First-principles data

GaSiSb (P-3m1), on the lattice of GaGeSb / DFT (LDA) / DOS within ~0.2 eV of E_F 0.060 states/eV per atom
ZnNi₆Ta (P6̄m2) / DFT (LDA) / DOS within ~0.2 eV of E_F 0.607 states/eV per atom
GaZn₂AgBa (Imm2), 4 GPa / DFT (r2SCAN) / DOS within ~0.2 eV of E_F 0.406 states/eV per atom
AuAg2Zn (P4/mmm) / DFT (r2SCAN) / DOS within ~0.2 eV of E_F 0.268 states/eV per atom / average v_F 12.12 10⁵ m/s
Al₂GaFe₃ (P4/mmm), (001) biaxial strain, ε = -2.4% / DFT (LDA) / DOS within ~0.2 eV of E_F 1.392 states/eV per atom / largest local spin magnetic moment μ_spin 0.000 Bohr magnetons
Pb₅C₄Ge (I4̄m2), (001) biaxial strain, ε = +0.5% / OFR2 / DOS within ~0.2 eV of E_F 0.141 states/eV per atom
Bi₂Co₂VTi (P4̄m2), lattice fixed to that of TiVCo₂Sb₂ / r²SCAN+rVV10 / DOS within ~0.2 eV of E_F 0.393 states/eV per atom / electron spin polarization in an energy window around E_F 98.86 % / largest local spin magnetic moment μ_spin 1.568 Bohr magnetons
PbGe₇ (P4̄m2) / HSE12 / DOS within ~0.2 eV of E_F 0.008 states/eV per atom / G_VRH 47.25 GPa / E_VRH 114.2 GPa / C11 135.4 GPa / C12 18.80 GPa / C13 41.28 GPa
Bi₃PdZr₂ (P4̄m2) / HISS / DOS within ~0.2 eV of E_F 0.407 states/eV per atom
Cu3Au-type Cu₃Pt, (001) biaxial strain, ε = +2.4% / MS2 / DOS within ~0.2 eV of E_F 0.472 states/eV per atom / average v_F 5.640 10⁵ m/s
Zn₂Cu₂CaB (P4/mmm) / HISS / DOS within ~0.2 eV of E_F 0.198 states/eV per atom / G_VRH 44.55 GPa / E_VRH 114.2 GPa / C11 203.4 GPa / C12 21.33 GPa / C13 45.75 GPa
CuZnBa₂ (P4/mmm) / DFT-PBEsol / DOS within ~0.2 eV of E_F 1.089 states/eV per atom / G_VRH 14.80 GPa / E_VRH 37.25 GPa / C11 45.05 GPa / C12 15.50 GPa / C13 16.88 GPa